Computed values

When the trigonal Al7P5Se3(21-30) surface [P3m1] is calculated with r2SCAN+rVV10 (remark: may be polar), the surface energy is 1.02 J/m2.
We ran r2SCAN on the (310) surface of Ba2CuInS4 [I-4] and found that its surface energy is 0.45 J/m2.
We ran r2SCAN on the orthorhombic Y-Co-Al compound Y7Co6Al5(001) surface [Pmn21] and found that its surface energy is 1.32 J/m2.
We ran r2SCAN on a (201) slab of orthorhombic Ca3MgO4 (calcium magnesium oxide) [Cmmm] and found that its surface energy is 0.75 J/m2.
When the trigonal Mg2Sb4SiI8(10-14) surface [P3m1] is calculated with r2SCAN+rVV10 (remark: may be polar), the surface energy is 0.26 J/m2.
When the (111) surface of Tm3Rh2Ge2 [Pbcm] is calculated with r2SCAN, the surface energy is 1.40 J/m2.
We ran r2SCAN on a (001) slab of tetragonal Ti4TaN5 (titanium tantalum nitride) [I4/m] and found that its surface energy is 1.46 J/m2.
We ran r2SCAN+rVV10 on the (0001) surface of Ti3Te2S4 [P-3m1] and found that its surface energy is 0.18 J/m2.